DFT results

r2SCAN meta-GGA run on Pd8AlBi2 (C2/m) finished: average imaginary part of the interband relative permittivity (800–2500 nm) = 47
r2SCAN+rVV10 run on C8H8Cl4N4Zn (Cmcm) finished: shear modulus = 7.2 GPa, Young modulus = 19.2 GPa, lateral contraction ratio ν = 0.34, mass density = 2.06 g/cm^3, bulk modulus B = 19.0 GPa, A^U = 1.9
r2SCAN meta-GGA run on MgTi6S12 (C2/m) finished: shear modulus = 31.8 GPa, Young modulus = 78.0 GPa, lateral contraction ratio ν = 0.22, mass density = 3.11 g/cm^3, bulk modulus B = 40.4 GPa, A^U = 2.3
r2SCAN meta-GGA run on Ba3TiTa4O15 (Pc) finished: 5p-projected electron count per Ba site in the occupied bands = 5.9, centroid of the occupied Ba 5p PDOS (E_VBM = 0) = -10.65 eV, 3d-projected electron count per Ti site in the occupied bands = 2.0, centroid of the occupied Ti 3d PDOS (E_VBM = 0) = -2.91 eV, 5d-projected electron count per Ta site in the occupied bands = 2.3, centroid of the occupied Ta 5d PDOS (E_VBM = 0) = -3.88 eV